Simulation summary

crystal  system  theory  remark  result
bare Co(0001) substrate  ordered monolayer of the sulfonic acid C18H38O3S (R-SO3H → RSO3* + ½ H2, R = octadecyl), 3.17 molecules per nm², 1 per cell  BEEF-vdW on rev-vdW-DF2 geometries  not checked against measurements  energy of reaction per attached molecule starting from the unfunctionalised substrate and the gas (negative if downhill) -2.11 eV; work function of the bare surface 5.14 eV
H/Si(111) (1 ML, on-top sites)  ordered monolayer of the alkyne C20H38 (Si-H* + R-C≡CH → Si-CH=CHR*, R = octadecyl), 3.91 molecules per nm², 2 per cell  optB88-vdW on rev-vdW-DF2 geometries  not checked against measurements  energy of reaction per attached molecule starting from the unfunctionalised substrate and the gas (negative if downhill) -4.13 eV
bare monoclinic ZrO2(-111)  ordered monolayer of the carboxylic acid C19H38O2 (R-COOH → RCOO* + H*, R = octadecyl, H* on a surface anion), 2.25 molecules per nm², 1 per cell  rev-vdW-DF2  not checked against measurements  energy of reaction per attached molecule starting from the unfunctionalised substrate and the gas (negative if downhill) -3.70 eV; monolayer formation energy per unit area from the uncoated surface and the gas (negative if favourable) -8.3 eV/nm²
bare monoclinic WO3(001)  ordered monolayer of the phosphonic acid C18H39O3P (R-PO(OH)2 → RPO3H* + H*, R = octadecyl, H* on a surface anion), 3.69 molecules per nm², 2 per cell  BEEF-vdW on rev-vdW-DF2 geometries  not checked against measurements; protons moved, so the layer isn't quite the equation's product  energy of reaction per attached molecule starting from the unfunctionalised substrate and the gas (negative if downhill) -2.45 eV
bare anatase TiO2(101)  ordered monolayer of the thiol C12H26S (R-SH → RS* + H*, R = dodecyl, H* on a surface anion), 3.45 molecules per nm², 2 per cell  BEEF-vdW on rev-vdW-DF2 geometries  not checked against measurements; protons moved, so the layer isn't quite the equation's product  energy of reaction per attached molecule starting from the unfunctionalised substrate and the gas (negative if downhill) -1.26 eV
bare Cu(111) substrate  ordered monolayer of the amine C4H11N (R-NH2 → RNH2*, R = butyl), 3.64 molecules per nm², 1 per cell  r2SCAN+rVV10 on rev-vdW-DF2 geometries  not checked against measurements  energy of reaction per attached molecule starting from the unfunctionalised substrate and the gas (negative if downhill) -1.04 eV; work function of the bare surface 4.95 eV
α-cristobalite SiO₂(101) (4.9 single silanols/nm²)  ordered monolayer of the silanetriol C11H26O3Si (O-H* + R-Si(OH)3 → O-Si(OH)2R* + H2O, R = undecyl), 2.45 molecules per nm², 1 per cell  r2SCAN+rVV10 on rev-vdW-DF2 geometries  not checked against measurements; the silanes aren't cross-linked  energy of reaction per attached molecule starting from the unfunctionalised substrate and the gas (negative if downhill) -1.51 eV
hydroxylated α-Al2O3(0001), with 15.3 bridging OH per nm²  ordered monolayer of the aminosilane C8H21NSi (O-H* + R-SiMe2(NMe2) → O-SiMe2R* + HNMe2, R = butyl), 2.56 molecules per nm², 2 per cell  rev-vdW-DF2  not checked against measurements  energy of reaction per attached molecule starting from the unfunctionalised substrate and the gas (negative if downhill) -0.63 eV; monolayer formation energy per unit area from the uncoated surface and the gas (negative if favourable) -1.6 eV/nm²
bare W(110)  ordered monolayer of the thiol C11H24OS (R-SH → RS* + ½ H2, R = 11-hydroxyundecyl), 4.04 molecules per nm², 2 per cell  rev-vdW-DF2  not checked against measurements  energy of reaction per attached molecule starting from the unfunctionalised substrate and the gas (negative if downhill) -3.33 eV; monolayer formation energy per unit area from the uncoated surface and the gas (negative if favourable) -13.5 eV/nm²; work function of the bare surface 5.07 eV
bare Ru(0001) substrate  ordered monolayer of the thiol C12H10S (R-SH → RS* + ½ H2, R = biphenyl-4-yl), 3.17 molecules per nm², 1 per cell  optB88-vdW on rev-vdW-DF2 geometries  not checked against measurements  energy of reaction per attached molecule starting from the unfunctionalised substrate and the gas (negative if downhill) -2.96 eV
bare Mo(110) substrate  ordered monolayer of the thiol C11H24S (R-SH → RS* + ½ H2, R = undecyl), 3.58 molecules per nm², 1 per cell  BEEF-vdW on rev-vdW-DF2 geometries  not checked against measurements  energy of reaction per attached molecule starting from the unfunctionalised substrate and the gas (negative if downhill) -2.95 eV; work function of the bare surface 4.79 eV
bare Au(111) substrate  ordered monolayer of the thiol C18H38S (R-SH → RS* + ½ H2, R = octadecyl), 4.58 molecules per nm², 1 per cell  optB88-vdW on rev-vdW-DF2 geometries  not checked against measurements; without the metal adatoms that real thiolates bind; without the herringbone reconstruction  energy of reaction per attached molecule starting from the unfunctionalised substrate and the gas (negative if downhill) -2.63 eV
bare (001) surface of the monoclinic polymorph of HfO₂  ordered monolayer of the sulfonic acid C18H38O3S (R-SO3H → RSO3* + H*, R = octadecyl, H* on a surface anion), 2.53 molecules per nm², 2 per cell  optB88-vdW on rev-vdW-DF2 geometries  not checked against measurements; includes a rearrangement of the surface  energy of reaction per attached molecule starting from the unfunctionalised substrate and the gas (negative if downhill) -5.03 eV
bare Cu₂O(111) surface  ordered monolayer of the thiol C10H5F17S (R-SH → RS* + H*, R = 1H,1H,2H,2H-perfluorodecyl, H* on a surface anion), 1.61 molecules per nm², 1 per cell  BEEF-vdW on rev-vdW-DF2 geometries  not checked against measurements; a non-stoichiometric surface may be more stable; includes a rearrangement of the surface  energy of reaction per attached molecule starting from the unfunctionalised substrate and the gas (negative if downhill) -2.45 eV
bare wurtzite ZnO(10-10)  ordered monolayer of the phosphonic acid C7H9O3P (R-PO(OH)2 → RPO3H* + H*, R = benzyl, H* on a surface anion), 2.98 molecules per nm², 1 per cell  rev-vdW-DF2  not checked against measurements  energy of reaction per attached molecule starting from the unfunctionalised substrate and the gas (negative if downhill) -3.64 eV; monolayer formation energy per unit area from the uncoated surface and the gas (negative if favourable) -10.9 eV/nm²
bare rutile SnO2(110)  ordered monolayer of the phosphonic acid C18H39O3P (R-PO(OH)2 → RPO3H* + H*, R = octadecyl, H* on a surface anion), 3.11 molecules per nm², 2 per cell  optB88-vdW on rev-vdW-DF2 geometries  not checked against measurements; sensitive to the slab's thickness; a proton has passed between the heads, so the equation gives their average form  energy of reaction per attached molecule starting from the unfunctionalised substrate and the gas (negative if downhill) -5.42 eV